{"compound": "ruthenium metal (Ru)", "space_group": "P63/mmc, no. 194", "system": "ordered alloy formed by replacing 1 out of every 16 Ru atoms with Cr, neutral Ru15Cr supercell, space group P-6m2, uniaxial tension along [0001], all other stress components relaxed", "method": "GGA-PBEsol", "true stress at 10.5% tensile strain [GPa]": 44.3, "true stress at 11% tensile strain [GPa]": 44.9, "true stress at 11.4% tensile strain [GPa]": 44.6, "true stress at 11.6% tensile strain [GPa]": 44.2, "true stress at 11.8% tensile strain [GPa]": 44.3, "true stress at 12.1% tensile strain [GPa]": 43.8}